Computed values

LuBi(BO3)2 [R-3], F on O's site, in the growth that favours it most / r²SCAN with HSE06 band edges (remark: further charges may be stable) / defect formation energy ΔH_D,q (q = +1, E_F = E_V) -1.12 eV
Ruddlesden-Popper Zn2K3F7, K antisite on the Zn site, in the growth regime where the defect forms most readily / r²SCAN with HSE06 band edges (remark: further charges may be stable) / defect formation energy ΔH_D,q (q = 0, E_F = E_V) 2.03 eV / defect formation energy ΔH_D,q (q = -1, E_F = E_V) 3.80 eV
BBiO₃ [#14], Si-on-B substitution (Si_B) / HSE06 / trap level E_t − E_v (+/0) 3.32 eV / trap depth E_c − E_t (+/0) 1.10 eV / trap level E_t − E_v (0/-) 3.65 eV / trap depth E_c − E_t (0/-) 0.78 eV
Ag₁₀O₁₃Si₄ [#2], C-on-O substitution (C_O), site 2i at 0.18 0.12 0.22 / HSE06 / trap level E_t − E_v (+/0) 0.37 eV / trap depth E_c − E_t (+/0) 1.26 eV / trap level E_t − E_v (0/-) 1.45 eV / trap depth E_c − E_t (0/-) 0.18 eV
B₃₆CSi₉Y₂(201̄) surface [#8], terminated by a half layer of Y, with Si₃B₃C beneath, from the bulk band edges / r2SCAN / CBM depth below vacuum 3.5 eV
Sr3Al2NbO9 [P-3m1], (0001) surface, ending in Al over SrO3 / r2SCAN / E_vac − E_F 2.0 eV
alpha-quartz O₂Si [#154], K–Hf defect pair (Kᵢ–Hf_Si) / r2SCAN / complex binding energy for Hf_Si× + Kᵢ• ⇌ (Hf_Si–Kᵢ)• (positive means attraction) 0.27 eV
half-Heusler PtSnTi(111) surface, Sn-terminated, with Pt beneath, from the bulk band edges / HSE06 / ionisation energy 4.6 eV
monoclinic BLi₃N₂, antisite B on the N sublattice (B_N), site 4e at 0.07 0.56 0.78, in the growth that favours it most / r²SCAN with HSE06 band edges / formation energy with the Fermi level at midgap 3.25 eV
theta-Al₂O₃ [#12], F-on-O substitution (F_O), site 4i at 0.16 0 0.61, in the growth that favours it most / r²SCAN with HSE06 band edges (remark: further charges may be stable) / formation energy with the Fermi level at midgap -0.27 eV
rhombohedral AlLaO₃, vacancy–Si defect pair (V_O–Si_Al) / HSE06 / total magnetic moment in charge state +3 0 μB / total magnetic moment in charge state +2 1 μB / total magnetic moment in charge state +1 0 μB
MgSe₂Zn [#26], missing Zn atom (V_Zn) / r²SCAN+rVV10 with HSE06 band edges / number of unpaired electrons in the +2 charge state 0.00 / number of unpaired electrons in the -1 charge state 1 / number of unpaired electrons in the -2 charge state 0.00
4H-CSi [#186], F–Sc defect pair (Fᵢ–Sc_Si) / HSE06 / complex binding energy for Sc_Si× + Fᵢ• ⇌ (Sc_Si–Fᵢ)• (positive means attraction) 1.43 eV / complex binding energy for Sc_Si′ + Fᵢ• ⇌ (Sc_Si–Fᵢ)× (positive means attraction) 1.48 eV / complex binding energy for Sc_Si′ + Fᵢ′ ⇌ (Sc_Si–Fᵢ)′′ (positive means attraction) 0.16 eV
HfMg₂O₄ [#12], H interstitial (Hᵢ), in the growth that favours it most / r²SCAN with HSE06 band edges / defect formation energy ΔH_D,q (q = +1, E_F = E_V) -2.18 eV / defect formation energy ΔH_D,q (q = -1, E_F = E_V) 5.47 eV
Ga₃Nb₅(100) surface [#140], Nb-terminated, with Ga beneath / r2SCAN / direction-averaged surface stress (tensile positive) 1.9 N/m
Nb₆Zn₇(011̄2) surface [#166], NbZn₂-terminated, with Nb beneath / r2SCAN / E_vac − E_F 4.2 eV
SrAuAl4Ge2 [R-3m], (10-11) surface, ending in Al over Ge and, on the other side, ending in Sr over Al / r2SCAN / surface energy averaged over both terminations 1.10 J/m2 / isotropic part of the mean tensile surface stress 0.6 N/m
AgCuO2 [C2/m], interstitial H / HSE06 / trap level E_t − E_v (+/0) 0.13 eV / trap depth E_c − E_t (+/0) 0.76 eV
Sn₀.₅Mo₀.₅Ni₃ [#59], random alloy / r2SCAN / ΔE_f -0.1 eV/atom
C₃Hf₂Zr₂(100) surface [#12], terminated by a half layer of C, with HfZr beneath / r2SCAN / surface relaxation Δz of the outer C atoms (relative to the slab center, outward positive) -0.30 Å
CdK₂O₂ [#60], missing Cd atom (V_Cd), in the growth that favours it most / r²SCAN with HSE06 band edges / formation energy with the Fermi level at midgap 1.84 eV
IrLa₄SSe₂(001) surface [#10], terminated by a half layer of Se, with La beneath / r²SCAN+rVV10 / E_vac − E_F 4.4 eV
AsNbO₅ [#85], missing As atom (V_As) / HSE06 / trap level E_t − E_v (3+/2+) 0.56 eV / trap depth E_c − E_t (3+/2+) 4.27 eV / trap level E_t − E_v (2+/+) 1.84 eV / trap depth E_c − E_t (2+/+) 3.00 eV / trap level E_t − E_v (+/0) 2.31 eV / trap depth E_c − E_t (+/0) 2.52 eV
Mg₂MnTe₃(331̄) surface [#9], Mg₂MnTe₃-terminated, with Mg₂MnTe₃ beneath / r²SCAN+rVV10 / surface energy averaged over both terminations 0.48 J/m2 / isotropic part of the mean tensile surface stress 0.2 N/m